Computed values

| formula | space group | system | method | remark | result |
|---|---|---|---|---|---|
| N_O near the a-HfO2/a-InGaZn4O7 interface | - | 3-coordinated site (all Hf) in amorphous HfO2, 1.7 Å away from interface 2 | TASK | one site in one model; includes a wider rearrangement of the stack; not converged with the cell's size; the same calculation in HSE06 missed its lab check | U_eff (q = +4) 0.96 eV |
| the reaction CH3CHCHCH2* → CH2CHCHCH2* + H* on Ir(100) | - | - | harmonic transition-state theory on rev-vdW-DF2 | this method missed its lab check on barriers | log10 of the forward rate coefficient in s⁻¹ at 200 °C 9.7; log10 of the forward rate coefficient in s⁻¹ at 300 °C 10.1; log10 of the forward rate coefficient in s⁻¹ at 400 °C 10.5; log10 of the reverse reaction rate per site in s⁻¹ at unit coverages and 300 °C 4.1 |
| beta-Si3N4 | - | Zn substituting for Si (Zn_Si), charge-neutral, N↑ − N↓ = 2 | HSE | its small supercell probably lowers the symmetry; the force constants are rough | stretching force constant between zinc and each of its 2 nearest nitrogen atoms 12.0 eV/Å²; Zn–N bond-stretching force constant k (3rd closest N atom) 7.9 eV/Å²; Zn–N stretching force constant for the 4th nearest N atom 5.6 eV/Å² |
| MoSi2 | I4/mmm, no. 139 | freestanding (101) thin film (t = 0.59 nm), atomic layers: 6, termination: Si on Mo (both surfaces), as-cut outer layer spacing: 0.99 Å, adsorbate: N (ordered, top surface), coverage: 7.4 atoms/nm², temperature: 300 K, current direction: [1-1-1] | r²SCAN | not checked against measurements; partly reconstructed from the ideal cut; magnetic here, unlike the bulk, perhaps spuriously; functionals differ widely on its moments | ballistic conductance per unit width for a Fermi level shift of -0.2 eV 3.74 G₀/nm; ballistic conductance per unit width for a Fermi level shift of -0.1 eV 3.47 G₀/nm; ballistic conductance per unit width for a Fermi level shift of +0.1 eV 3.54 G₀/nm; ballistic conductance per unit width for a Fermi level shift of +0.2 eV 3.63 G₀/nm |